Simulation summary

Calculations on an In atom (neighbours O at 2.09, 2.11, 2.16 and 2.34 Å; nearest metal Ga at 3.05 Å; 3.05 Å from the defect) with the most spin in its sphere at an O vacancy holding one H (charge 0; as H on metal; the missing O was bonded to 1 In, 1 Ga and 1 Zn; nearest metals Ga at 1.7 Å, Zn at 1.9 Å, Zn at 2.9 Å, In at 3.1 Å and In at 3.6 Å) in amorphous InGaZnO4 of low density (5.24 g/cm³) with HSE06 on r²SCAN geometries (remark: a learned potential made the glass; it may ionize in a larger cell) yield a net s spin on the atom (in its PAW sphere) of 0.176 electrons, a net p spin on the atom (in its PAW sphere) of 0.063 electrons and a net d spin on the atom (in its PAW sphere) of 0.003 electrons.